Simulation summary

With DFT-r2SCAN, we obtain for Hg3PI3 (space group Pm) a density ρ of 6.592 g/cc, a mean nearest-neighbour distance of 2.642 Å, an a of 7.478 Å, a unit-cell parameter b of 4.542 Å, a lattice constant c of 7.524 Å and an interaxial angle β in the conventional cell of 92.66 deg.
Calculations on CaZrN2 (space group I41/amd) with DFT-r2SCAN yield a density ρ of 5.027 g/cc, a mean nearest-neighbour distance of 2.241 Å, an a of 4.691 Å, a lattice constant c of 9.568 Å and a mean Zr-site bond distance (CN = 6) of 2.303 Å.
With DFT-r2SCAN, we obtain for V5Mn4Cu (space group P4/mmm) a density ρ of 7.541 g/cc, a mean nearest-neighbour distance of 2.470 Å, an a of 2.867 Å, a lattice constant c of 14.41 Å and an average distance from the V site to its first coordination shell of 2.618 Å.
With HSE06+D3, we obtain for C2H4N2S2 (space group P21/c) a density ρ of 1.589 g/cc, a mean nearest-neighbour distance of 1.175 Å, an a of 4.003 Å, a unit-cell parameter b of 7.910 Å, a lattice constant c of 8.320 Å and an interaxial angle β in the conventional cell of 107.6 deg.
With DFT-HSE06, we obtain for ordered PbZnS1.5Te0.5 (space group R3m) a density ρ of 5.641 g/cc, a mean nearest-neighbour distance of 2.584 Å, an a of 4.003 Å, a lattice constant c of 48.92 Å and a mean Zn-site bond distance (CN = 4) of 2.410 Å.
With DFT-r2SCAN, we obtain for Hg3MgS2Se2 (space group Cmm2) a density ρ of 6.539 g/cc, a mean nearest-neighbour distance of 2.536 Å, an a of 8.465 Å, a unit-cell parameter b of 8.492 Å, a lattice constant c of 5.992 Å and a mean Mg-site bond distance (CN = 4) of 2.516 Å.
Calculations on MgCd4S3Te2 (space group R3m) with DFT-r2SCAN yield a density ρ of 4.760 g/cc, a mean nearest-neighbour distance of 2.612 Å, an a of 4.331 Å, a lattice constant c of 53.18 Å and a mean Cd-site bond distance (CN = 4) of 2.640 Å.
Calculations on GaIn2B2P4N (space group Imm2) with DFT-r2SCAN yield a density ρ of 4.670 g/cc, a mean nearest-neighbour distance of 2.010 Å, an a of 3.543 Å, a unit-cell parameter b of 18.05 Å, a lattice constant c of 5.104 Å and a mean In-site bond distance (CN = 4) of 2.487 Å.
With r2SCAN+D3(BJ), we obtain for Zr3S2Se4 (space group P3m1) a density ρ of 4.910 g/cc, a mean nearest-neighbour distance of 2.633 Å, an a of 3.746 Å, a lattice constant c of 18.19 Å and a mean Zr-site bond distance (CN = 6) of 2.647 Å.
Calculations on Fe2Sn (space group P-3m1) with DFT-PBEsol yield a density ρ of 9.324 g/cc, a mean nearest-neighbour distance of 2.561 Å, an a of 4.257 Å, a lattice constant c of 5.228 Å and a mean Sn-site bond distance (CN = 8) of 2.605 Å.
Calculations on ordered Hf0.5Ti0.5SiO4 (space group I-4m2) with DFT-PBEsol yield a density ρ of 5.555 g/cc, a mean nearest-neighbour distance of 1.700 Å, an a of 6.440 Å, a lattice constant c of 5.917 Å and a mean Ti-site bond distance (CN = 8) of 2.113 Å.
With DFT-r2SCAN, we obtain for LaZrP2 (space group R-3m) a density ρ of 5.403 g/cc, a mean nearest-neighbour distance of 2.765 Å, an a of 3.952 Å, a lattice constant c of 19.91 Å and a mean Zr-site bond distance (CN = 6) of 2.704 Å.
With DFT-r2SCAN, we obtain for In5AlP4As2 (space group P3m1) a density ρ of 4.710 g/cc, a mean nearest-neighbour distance of 2.528 Å, an a of 4.170 Å, a lattice constant c of 20.48 Å and a mean As-site bond distance (CN = 4) of 2.604 Å.
With DFT-r2SCAN, we obtain for AgPt3Cu2Al3 (space group Pmm2) a density ρ of 10.01 g/cc, a mean nearest-neighbour distance of 2.446 Å, an a of 4.090 Å, a unit-cell parameter b of 4.096 Å, a lattice constant c of 8.920 Å and a mean Ag-site bond distance (CN = 10) of 2.739 Å.
With DFT-r2SCAN, we obtain for SrLaCu2Al12 (space group I4/mmm) a density ρ of 3.632 g/cc, a mean nearest-neighbour distance of 2.644 Å, an a of 6.135 Å, a lattice constant c of 16.46 Å and a mean Al-site bond distance (CN = 5) of 2.614 Å.
Calculations on Ni2AgPb (space group I4/mmm) with DFT-PBEsol yield a density ρ of 12.10 g/cc, a mean nearest-neighbour distance of 2.681 Å, an a of 4.385 Å, a lattice constant c of 6.174 Å and a minimum distance from Pb to any other atom of 2.681 Å.
Calculations on Ti2Si3 (space group P-4c2) with DFT-r2SCAN yield a density ρ of 3.576 g/cc, a mean nearest-neighbour distance of 2.459 Å, an a of 5.882 Å, a lattice constant c of 9.665 Å and an average distance from the Ti site to its first coordination shell of 2.683 Å.
Calculations on RuIrNi3Al5 (space group P-1) (P-1 order with 67% unlike pairs) with DFT-r2SCAN yield a density ρ of 7.437 g/cc, a mean nearest-neighbour distance of 2.432 Å, an a of 6.054 Å, a unit-cell parameter b of 6.561 Å and a lattice constant c of 7.964 Å.
Calculations on Zn8In (space group I4/mmm) with DFT-r2SCAN yield a density ρ of 7.523 g/cc, a mean nearest-neighbour distance of 2.684 Å, an a of 8.425 Å, a lattice constant c of 3.967 Å and a mean Zn-site bond distance (CN = 12) of 2.799 Å.
With DFT-r2SCAN, we obtain for Co2TaAl (space group P4/mmm) a density ρ of 10.76 g/cc, a mean nearest-neighbour distance of 2.503 Å, an a of 2.783 Å, a lattice constant c of 6.491 Å and a mean Co-site bond distance (CN = 14) of 2.718 Å.
Calculations on LuInCl6 (space group C2/m) with HSE06+D3 yield a density ρ of 3.594 g/cc, a mean nearest-neighbour distance of 2.547 Å, an a of 12.50 Å, a unit-cell parameter b of 11.42 Å, a lattice constant c of 6.613 Å and an interaxial angle β in the conventional cell of 100.3 deg.
With DFT-r2SCAN, we obtain for RaSrCaFeO6 (space group F-43m) a density ρ of 6.086 g/cc, a mean nearest-neighbour distance of 2.096 Å, an a of 8.202 Å and a mean Ra-site bond distance (CN = 12) of 2.907 Å.
With DFT-r2SCAN, we obtain for HfRu3C (space group Pm-3m) ((110)-plane biaxial strain: +0.8%) a density ρ of 12.13 g/cc, a mean nearest-neighbour distance of 2.200 Å, a d_min(Hf–first shell) of 2.855 Å, a longest Hf–X distance (X = first-shell neighbor) of 2.893 Å and a (110) out-of-plane strain of -0.525 %.
With DFT-r2SCAN, we obtain for ordered Ga1.5Al0.5NSb (space group Pm) a density ρ of 5.547 g/cc, a mean nearest-neighbour distance of 2.122 Å, an a of 4.459 Å, a unit-cell parameter b of 3.374 Å, a lattice constant c of 10.10 Å and an interaxial angle β in the conventional cell of 90.26 deg.